Computed values

formula & space group & system & theory & remark & result \\
\hline
SiFClBrI → SiFBrI + Cl (gas phase) & - & - & PBE0-D3(BJ)//ωB97X-D3(BJ) & not checked against measurements & bond dissociation energy at 0 K 4.49 eV \\
hydrogen-terminated silicon (111) with one Si-H bond per top-layer atom & - & etch step (*Si)GeF3 + H2O(g) → *SiH + GeF3(OH)(g) (H2O breaking the last Ge-Si back bond), A$_{cell}$ = 1.15 nm² & transition-state theory on rev-vdW-DF2//r2SCAN+rVV10 & r2SCAN+rVV10 missed its lab check on barriers & log10 of the rate of crossing the barrier in s⁻¹ (from the gas at 1 Torr, per free site, 25 °C) -28.2; log10 of the rate of crossing the barrier in s⁻¹ (from the gas at 1 Torr, per free site, 250 °C) -15.2; log10 of the rate of crossing the barrier in s⁻¹ (from the gas at 1 Torr, per free site, 600 °C) -8.1; log10 of the rate constant of crossing the barrier in s⁻¹ (from the adsorbed state, 25 °C) -21.7; log10 of the rate constant of crossing the barrier in s⁻¹ (from the adsorbed state, 250 °C) -7.2 \\
the gas-phase dissociative electron attachment e⁻ + TiCp(OH)3 → Ti(OH)3⁻ + Cp & - & - & B2GP-PLYP-D3(BJ)//ωB97X-D3(BJ) & not checked against measurements & thermochemical threshold energy at 0 K 2.93 eV \\
cubic boron nitride & F$\bar{4}$3m & copper interstitial at a coherent twin boundary (CTB) lying on (111), rotation twin, q = +1 & DFT-r2SCAN & - & Bader charge of Cu (on the lowest site in the fault) 0.55 e; distance from Cu to its nearest atom (on the lowest site in the fault) 1.741 Å; Bader charge of Cu (far from the fault) 0.56 e; distance from Cu to its nearest atom (far from the fault) 1.757 Å \\